Calculated properties

[r²SCAN+rVV10] GaN(0001), with three Cl for every four top Ga atoms, etch step *GaCl2 + HF(g) → *GaCl2-F + H (on 1 N) (HF splitting its H-F bond), 1.05 nm² cell (remark: the polar slab has an unscreened field; the saddle covers only a later part of the step): TS Bader partial charge on the reacting N atom = -1.69 e, TS Bader partial charge on the reacting Ga atom = 1.77 e, TS Bader partial charge on the reacting F atom = -0.72 e, TS Bader partial charge on the reacting H atom = 0.59 e
[r²SCAN+rVV10] a-Si3N4 surface bearing 4.3 NH2 groups and 4.3 NH groups per nm², reaction N-H* + WCl5 → N-WCl4* + HCl at a full inhibitor layer of acetic acid (bound by AcOH + NH2* → C2H3O2* + NH3; 4.3 per nm²), less one molecule per cell,, cell footprint 1.16 nm² (remark: an unconfirmed saddle; one patch of a glass that a learned potential made; the slab has a lower form): partial charge of the reacting N atom at the transition state from Bader analysis = -1.92 e, partial charge of the reacting H atom at the transition state from Bader analysis = 0.41 e, partial charge of the reacting W atom at the transition state from Bader analysis = 2.31 e, partial charge of the reacting Cl atom at the transition state from Bader analysis = -0.45 e
[r²SCAN+rVV10] amorphous Si2N2O (1.7 NH2/nm², 3.4 OH/nm², 3.4 NH/nm²), reaction N-H* + PH2(tBu) → N-PH2* + isobutane (PH2(tBu) = (tert-butyl)phosphine), cell footprint 1.18 nm² (remark: one patch of a glass that a learned potential made; the slab has a lower form): partial charge of the reacting N atom at the transition state from Bader analysis = -1.70 e, partial charge of the reacting H atom at the transition state from Bader analysis = 0.47 e, partial charge of the reacting P atom at the transition state from Bader analysis = 1.54 e, partial charge of the reacting C atom at the transition state from Bader analysis = -0.20 e
[r²SCAN+rVV10] amorphous Al2O3 with 7.2 OH per nm², reaction [C4H12NSi]* + Ru(tmm)(CO)3 → [C4H12NSi]Ru(tmm)(CO)2* + CO (Ru(tmm)(CO)3 = tricarbonyl(trimethylenemethane)ruthenium) at a full inhibitor layer of bis(dimethylamino)dimethylsilane (bound by SiMe2(NMe2)2 + H* → SiC4H12N* + C2H7N; 1.8 per nm²), less one molecule per cell,, 1.11 nm² cell (remark: an unconfirmed saddle; one patch of a glass that a learned potential made; the slab has a lower form): partial charge of the reacting N atom at the transition state from Bader analysis = -1.44 e, partial charge of the reacting Ru atom at the transition state from Bader analysis = 0.89 e, partial charge of the reacting C atom at the transition state from Bader analysis = 1.12 e
[r²SCAN+rVV10] otherwise H-terminated Al0.25Ga0.75N(0001), reaction Mg(C5H5)2(g) + NH2* → NH(MgC5H5)* + C5H6(g) (exchange with a surface group; the two bonds swap partners) at a surface Ga atom, θ_H = 0.75 ML, neighbouring Ga site occupied by H, cell area 1.04 nm² (remark: one random arrangement of the alloy; the saddle covers only a later part of the step; the surface rearranged as it relaxed): QTAIM (Bader) charge of the reacting N atom at the transition state = -1.57 e, QTAIM (Bader) charge of the reacting H atom at the transition state = 0.27 e, QTAIM (Bader) charge of the reacting Mg atom at the transition state = 1.71 e
[r²SCAN+rVV10] clean (10-10) face of AlN, reaction Al(CH3)3(g) → Al(CH3)2* + CH3* (dissociative adsorption; Al(CH3)2 goes to the N atom and CH3 to the Al atom) at two bonded surface atoms (bare Al and bare N), cell cross-section 1.23 nm² parallel to the surface: QTAIM (Bader) charge of the reacting N atom at the transition state = -2.52 e, QTAIM (Bader) charge of the reacting C atom at the transition state = -0.73 e
[r²SCAN+rVV10] amorphous SiO2 surface with an OH density of 4.1 nm⁻², reaction [C7H17NO2Si]H* + Ru(EtCp)2 → [C7H17NO2Si]Ru(EtCp)* + EtCpH (Ru(EtCp)2 = bis(ethylcyclopentadienyl)ruthenium) at a full inhibitor layer of (3-aminopropyl)triethoxysilane (bound by APTES + H* → SiC7H18NO2* + C2H6O; 1.4 per nm²), cell footprint 1.45 nm² (remark: an unconfirmed saddle; one patch of a glass that a learned potential made; the slab has a lower form): partial charge of the reacting N atom at the transition state from Bader analysis = -1.05 e, partial charge of the reacting H atom at the transition state from Bader analysis = 0.25 e, partial charge of the reacting Ru atom at the transition state from Bader analysis = 0.82 e, partial charge of the reacting C atom at the transition state from Bader analysis = -0.11 e
[r²SCAN+rVV10] pristine (100) surface of TiN, reaction triazole → C2H2N3* + H* (by N-H scission, on the surface's metal atoms; triazole = 1,2,4-triazole), cell footprint 1.16 nm²: partial charge of the reacting N atom at the transition state from Bader analysis = -0.83 e, partial charge of the reacting H atom at the transition state from Bader analysis = 0.04 e
[r²SCAN+rVV10] bare Mo(110), reaction [C6H5N]H* + InMe3 → [C6H5N]InMe2* + CH4 (InMe3 = trimethylindium) at a full inhibitor layer of aniline (bound by aniline → C6H6N* + ½ H2; 2.6 per nm²), 1.54 nm² cell: partial charge of the reacting N atom at the transition state from Bader analysis = -1.28 e, partial charge of the reacting H atom at the transition state from Bader analysis = 0.34 e, partial charge of the reacting In atom at the transition state from Bader analysis = 1.33 e, partial charge of the reacting C atom at the transition state from Bader analysis = -0.39 e
[r²SCAN+rVV10] bare W(110), reaction Mo(MeCp)(CO)2(NO) → O* + C8H7MoNO2* (Mo(MeCp)(CO)2(NO) = dicarbonyl(methylcyclopentadienyl)(nitrosyl)molybdenum) at a full inhibitor layer of bis(dimethylamino)dimethylsilane (bound by SiMe2(NMe2)2 → SiC4H12N* + C2H6N*; 1.3 per nm²), 1.48 nm² cell (remark: an unconfirmed saddle; the inhibitors move aside, over an unknown barrier): partial charge of the reacting N atom at the transition state from Bader analysis = -0.91 e, partial charge of the reacting O atom at the transition state from Bader analysis = -0.87 e
[r²SCAN+rVV10] pristine Ru(0001), reaction [C2H3N3]* + Ru(tmm)(CO)3 → [C2H3N3]Ru(tmm)(CO)2* + CO (Ru(tmm)(CO)3 = tricarbonyl(trimethylenemethane)ruthenium) at a full inhibitor layer of 1,2,4-triazole (bound by triazole → C2H3N3*; 3.8 per nm²), less one molecule per cell,, cell footprint 1.57 nm²: partial charge of the reacting N atom at the transition state from Bader analysis = -1.23 e, partial charge of the reacting Ru atom at the transition state from Bader analysis = 0.76 e, partial charge of the reacting C atom at the transition state from Bader analysis = 0.72 e
[r²SCAN+rVV10] amorphous HfO2 with 6.7 OH per nm², reaction [C6H6N]* + HfCp2Me2 → Me* + [C6H6N]Hf(C5H5)2Me (HfCp2Me2 = bis(cyclopentadienyl)dimethylhafnium) at a full inhibitor layer of aniline (bound by aniline + OH* → C6H6N* + H2O; 4.2 per nm²), 1.19 nm² cell (remark: one patch of a glass that a learned potential made): partial charge of the reacting N atom at the transition state from Bader analysis = -1.25 e, partial charge of the reacting C atom at the transition state from Bader analysis = -0.49 e